Computed values

Crystal & Symmetry & Functional & Remark & Result \\
\hline
tetragonal SrHfPdAs2 & I-4m2 & HISS & - & calculated band-gap energy 0.52 eV \\
orthorhombic ordered Al0.5Ga0.5P0.25As0.75 & Pmm2 & GFN1-xTB (tight binding) & - & mean atomic volume 22.5 Å3/atom \\
rhombohedral ZnAlAsSe & R3m & PET-OMAD-S (machine-learned potential) & - & modulus of rigidity (Hill average) 32.95 GPa; polycrystalline Young's modulus (Hill) 84.56 GPa; stiffness matrix element C11 115.4 GPa; stiffness matrix element C12 43.10 GPa; stiffness matrix element C13 35.81 GPa; stiffness matrix element C33 125.2 GPa \\
hexagonal NbMoS2Se2 & P-6m2 & rVV10 & - & stiffness matrix element C33 57.05 GPa; stiffness matrix element C44 9.17 GPa; Poisson's ratio (Hill) 0.279 \\
Cd2Zn3SSe4 & Cm & DFT (LDA) & - & heat of formation -0.65 eV/atom \\
orthorhombic NbMoAgAl5 & Pmm2 & DFT-r2SCAN & - & ρ_calc 5.731 g cm⁻³; average nearest-neighbour interatomic distance 2.669 angstrom; lattice constant a 3.725 angstrom; b-axis length 3.810 angstrom; unit-cell edge length c 8.813 angstrom; average Ag-site bond length (12 nearest neighbors) 2.825 angstrom \\
CsRbNa2S2 & P4mm & DFT-r2SCAN & - & mean atomic volume 29.1 Å3/atom \\
MoPd & Pmma & DFT-r2SCAN & without LO-TO splitting & highest optical phonon frequency at Γ 217 cm-1 \\
rhombohedral Sn4PbSeTe4 & R3m & DFT-HSE06 & - & calculated minimum direct band gap 0.502 eV \\
Pd3Ag2AuO6 & P2/m & DFT-PBEsol & without LO-TO splitting & highest optical phonon frequency at Γ 602 cm-1 \\
cubic CaSc2O4 & Fd-3m & DFT-PBEsol & - & static ε_r 17.7 \\
trigonal CaAu2AgZn2 & P-3m1 & HSE03 & - & lowest zone-centre optic mode frequency (negative when imaginary) 54.84 cm-1 \\